At the r²SCAN+SOC level, the tetragonal La3Cu(110) surface in No. 123 (5.1 Å thick film) shows a vacuum work function of 2.75 eV.
According to r²SCAN+D4, a 2D sheet of monoclinic GaCl in No. 12 (4 layers thick) has a directionally averaged hole effective mass (harmonic mean) of 0.113 m_e.
According to MACE-MPA-0 (machine-learned potential), orthorhombic ordered In0.4Ga0.6P0.8As0.2 in No. 44 has a lowest q = 0 optical phonon frequency ν_opt (minus sign if imaginary) of 58.37 cm^-1.
At the optB88-vdW level, a neutral Pt vacancy (next to 4 Nb and 8 Pt) in tetragonal NbPt5Pd2 in No. 139 (32-atom supercell, referenced to the pure elements) (remark: doubtful: it includes the strain energy of another functional's geometry) shows a formation enthalpy of 0.90 eV.
According to r2SCAN meta-GGA, tetragonal RuPtNiAl3 in No. 99 has a volume of 13.1 Å3/atom.
At the optPBE-vdW level, rhombohedral Ga3Al4P6Sb in No. 160 shows a calculated energy separation between the highest filled and lowest empty states of 0.052 eV.
At the r2SCAN meta-GGA level, Hf substituting for Nb in NbMo in Pm-3m (25% Hf) shows a unit-cell parameter a of 3.237 Å, a mean distance between the dopant and its 8 nearest neighbours of 2.803 Å and a ΔV_atom/V_atom of 1.632 %.
At the mTASK level, orthorhombic KH2MnPO5 in No. 31 (remark: not the ground state) shows a CBM effective mass of 0.59 m_e.
At the MACE-MPA-0 (machine-learned potential) level, a neutral Al vacancy in orthorhombic AlBiO4 in No. 65 (24-atom supercell, referenced to the pure elements) shows a formation enthalpy of 11.56 eV.
At the r²SCAN+SOC level, the orthorhombic V2WSi6(001) surface in No. 21 (12.7 Å thick film) shows a total magnetic moment per atom of 0.17 μ_B/atom.
According to HSE06 hybrid DFT, In-site Pb in orthorhombic Mg3Au2In in No. 26 (on 1 of 4 sublattice sites) has a substitution energy of 0.39 eV.
At the HISS level, neutral Ge on the Te site (next to 2 Ag, 1 Ge and 3 Sn) in triclinic ordered AgSn1.5Ge0.5Te3 in No. 2 (calculated in a cell of 36 atoms) shows a near-Fermi-level density of states (DOS, window half-width ≈ 0.4 eV) of 0.275 states/eV per atom.
At the r²SCAN+D3(BJ) level, a neutral Mo-on-V antisite (next to 2 S and 4 Se) in MoVS3Se in Pmm2 (24-atom cell, from the pure elements) shows a formation enthalpy of -0.03 eV.
According to r2SCAN meta-GGA, orthorhombic YIn2Sc3Pd6 in No. 71 has a near-Fermi-level density of states (DOS, window half-width ≈ 0.4 eV) of 0.530 states/eV per atom, a Voigt–Reuss–Hill shear modulus of 34.58 GPa, a polycrystalline Young's modulus (Hill) of 94.62 GPa, a ν (Hill average) of 0.368, a longitudinal wave speed c_L in a polycrystal of 4.465 km s⁻¹ and a polycrystalline transverse sound velocity of 2.039 km s⁻¹.
According to DD-r²SCANH, a neutral Cd vacancy (site 1 of 4) in monoclinic ordered CdSe0.25Te0.75 in No. 7 (calculated in a cell of 32 atoms) (remark: doubtful) has a total spin magnetic moment of the cell of 2 μ_B.
According to HSE06 hybrid DFT, the (11-20) surface of Ir3Pt in R-3m (6.8 Å film) has a vacuum work function of 4.97 eV.